Simulation summary

InGaSb2(100) [P-4m2] [zincblende (110)] covered by Co2AlSi2(01-11) [P-3m1] by r2SCAN+rVV10 (remark: this method failed a lab check: work of separation) => work of separation per unit area 1.35 J/m²
Cu(100) [Fm-3m] covered by YSi(010) [Cmcm], lattice match 3 by r2SCAN+rVV10 => work of separation per unit area 2.20 J/m², shortest film–substrate distance 2.56 angstrom, contact potential difference Φ(film) − Φ(substrate) -2.13 eV
BaSnO3(110) [Pm-3m] covered by Ba2BiSbO6(10-14) [R-3], lattice match 2 by r2SCAN+rVV10 => work of separation per unit area 2.59 J/m², shortest film–substrate distance 2.02 angstrom, interfacial dipole -0.393 eV
AgGaTe2(101) [I-42d] covered by AlP(110) [F-43m] by r2SCAN+rVV10 => work of separation per unit area 0.692 J/m², shortest film–substrate distance 2.37 angstrom, interfacial dipole 0.0873 eV
SrTiO3(110) [Pm-3m] covered by BeTe(110) [F-43m], lattice match 2 by r2SCAN+rVV10 => work of separation per unit area 1.05 J/m², shortest film–substrate distance 1.53 angstrom, interfacial dipole 1.17 eV
Pb2ZrTiO6(110) [I4mm] [perovskite (100)] covered by Ba2SnO4(001) [I4/mmm] by r2SCAN+rVV10 => work of separation per unit area 2.69 J/m², shortest film–substrate distance 1.97 angstrom, interfacial dipole -1.95 eV
MoS2(0001) [P6_3/mmc] covered by SnF4(001) [I4/mmm] by r2SCAN+rVV10 => work of separation per unit area 0.220 J/m², shortest film–substrate distance 3.04 angstrom, interfacial dipole 1.29 eV
ZnTe(100) [F-43m] covered by TlInSe2(211) [I4/mcm] by r2SCAN+rVV10 => work of separation per unit area 0.477 J/m², shortest film–substrate distance 2.45 angstrom, interfacial dipole -0.514 eV
WS2(0001) [P6_3/mmc] covered by RbLaO2(10-14) [R-3m], lattice match 2 by r2SCAN+rVV10 => work of separation per unit area 0.395 J/m², shortest film–substrate distance 3.29 angstrom, interfacial dipole -0.786 eV
CuGaSe2(101) [I-42d] covered by NaYS2(0001) [R-3m] by r2SCAN+rVV10 => work of separation per unit area 0.505 J/m², shortest film–substrate distance 2.27 angstrom, interfacial dipole -2.11 eV
YOF(0001) with a Co(0001) overlayer by r2SCAN+rVV10 (remark: this method failed a lab check: a work of adhesion's change between two substrates) => interface separation energy 0.530 J/m², adhesion energy Wad (capped at twice the metal's surface energy) 0.526 J/m², wetting angle 143 °
TiO2(101) [I4_1/amd] covered by CuAlS2(110) [I-42d] by r2SCAN+rVV10 => work of separation per unit area 1.24 J/m², shortest film–substrate distance 1.77 angstrom, interfacial dipole 0.326 eV